* (-111)-oriented monoclinic HfO2 with a hydroxylated surface holding 2.3 terminal OH, 2.3 bridged OH and 2.3 H2O per square nanometre, O atom (in C5H7O2; bonded to C, and to Hf of the surface) of reacted acetylacetone (enol) (split into C5H7O2 (on Hf) and H (on O)), at a coverage of 0.76/nm²: r²SCAN on r²SCAN+rVV10 geometries (remark: other products may be lower) Bader charge on O in the ground state -1.27 e, Bader atomic charge q(O) in the core-hole final state, hole charge counted -0.76 e, adsorbate's uptake of Bader electrons in response to core ionisation (overstates the charge transfer) 0.17
* alpha-cristobalite SiO2 (101) surface carrying 4.9 × 10¹⁴ single silanols/cm², band of the antisymmetric Si-O stretch of O bonded to two Si (one mode per cell) at the reacting site before the step O-SiMe3* + AlMe3 → O-AlMe2* + SiMe4 (earlier: SiMe3(NMe2) binds at O-H and loses NMe2 as HNMe2), slab model with a cell area of 1.6 nm²: r²SCAN+rVV10 average interatomic distance in the bonds that stretch 1.626 Å, longitudinal interatomic force constant (Cartesian IFC) of the bond 25.6 eV/Å²